Simulation summary

ScFe4Ga4Al4 in I4/mmm / HSE06 / DOS near E_F (about ±0.4 eV): 0.313 states/eV per atom / spin polarisation of the electronic states near the Fermi level: -26.23 % / highest spin moment of any atom: 2.566 μ_B
CaNiSb2 (calcium nickel antimonide) in #129, (100) face, 6.5 Å slab / r2SCAN / work function Φ: 3.80 eV
TiSi2C3 in #156, gallium on the titanium site (GaTi), site fraction 1/9 / MACE-MPA-0 (machine-learned potential) / substitutional energy: 1.24 eV
intermetallic Pd2Au6Al, (100) film, ~14 Å thick, indexed on the ordered crystal's axes, outermost Au replaced by Pt / HISS+SOC / work function Φ: 5.17 eV
Rb2KTcO4 (rubidium potassium technetium oxide) in #82, (100) face, 15.8 Å slab / HSE06 / EA: 2.06 eV
intermetallic MgPtCuIn in #216 / r²SCAN+rVV10 / DOS near E_F (about ±0.4 eV): 0.295 states/eV per atom
Co3NiSi8 in P4/mmm, As substituting for Si (next to 2 Co and 2 Ni), 1 in 32 / HSE06 / DOS near E_F (about ±0.4 eV): 0.200 states/eV per atom
Sc2SiSe in R-3m, (11-20) surface, 3.8 Å film / r2SCAN / γ_surf: 1.15 J/m2
intermetallic RuCoAg2 in #164, magnesium on the silver site (MgAg) (next to 9 Ag and 3 Ru), 6.25% Mg substitution / r2SCAN / lattice parameter along the a axis: 2.737 Å / lattice constant c: 18.40 Å / average bond length at the dopant site (12 nearest neighbors): 2.815 Å / volume change per atom: 0.104 %
TiV2Mo in F-43m, Ag substituting for Mo, 25% Ag / HSE06 / DOS near E_F (about ±0.4 eV): 1.030 states/eV per atom
intermetallic Ir5In3 in #65 / PBEsol / DOS near E_F (about ±0.4 eV): 0.909 states/eV per atom
In2Po5, tin on the indium site (SnIn) in a sheet, site fraction 1/10 / r2SCAN / work function Φ: 4.17 eV
Co2NbGe2 (cobalt niobium germanide) in #139 / HSE06 / DOS near E_F (about ±0.4 eV): 0.365 states/eV per atom / G_Hill: 86.96 GPa / Young's modulus (Voigt–Reuss–Hill average): 228.4 GPa / Poisson's ratio (Voigt–Reuss–Hill average): 0.313 / longitudinal wave speed c_L in a polycrystal: 6.042 km s⁻¹ / polycrystalline shear wave velocity: 3.151 km s⁻¹
NaAlF4 (sodium tetrafluoroaluminate) in #63, (110) face, 10.6 Å slab / vdW-DF2 / theoretical minimum direct band gap: 5.990 eV
intermetallic Sc3CoAu2 in #123, neutral gold antisite on the scandium site (AuSc) (14-fold site), 24-atom simulation cell, with respect to the elemental phases / PBEsol / formation enthalpy: 0.91 eV
Y6MoO12 (yttrium molybdenum oxide) in #148, hafnium on the yttrium site (HfY), site fraction 1/12 / LDA (remark: doubtful: differences from other cells or methods may come from unequal k-meshes, smearings or other settings) / highest spin moment of any atom: 0.732 μ_B
intermetallic Rh3NiGa2 in #123, (110) face, 8.4 Å slab / r²SCAN+rVV10 / work function Φ: 4.81 eV
hexagonal magnesium boron nitride, antimony on the boron site (SbB), site fraction 1/6 / HSE06 / theoretical largest gap near E_F: 1.888 eV / theoretical HOMO-LUMO gap: 1.888 eV
Sr2Ni2Sn2N (strontium nickel tin nitride) in #12, (010) face, 6.2 Å slab / HSE06 (remark: doubtful: it includes the strain energy of another functional's geometry) / γ_surf: 0.96 J/m2
Sc2InN3 (scandium indium nitride) in #10, germanium on the indium site (GeIn), site fraction 1/4 / PBEsol / substitutional energy: 0.68 eV
intermetallic Ir2Cu3Al3 in #156, neutral aluminum vacancy (VAl) (9-fold site), 32-atom supercell / vdW-DF-C09 / DOS near E_F (about ±0.4 eV): 0.353 states/eV per atom
SrGa2S2Se2 in Cccm, neutral S-on-Se antisite, 42-atom cell, from the pure elements / rev-vdW-DF2 (remark: doubtful: it includes the strain energy of another functional's geometry) / formation enthalpy: -0.39 eV
La4GeTe3 in #65, arsenic on the germanium site (AsGe), site fraction 1/4 / rMS-RPBEl / DOS near E_F (about ±0.4 eV): 0.469 states/eV per atom
intermetallic Cu5In in #189, (10-10) face, 7.9 Å slab / HISS (remark: doubtful: it includes the strain energy of another functional's geometry) / γ_surf: 1.46 J/m2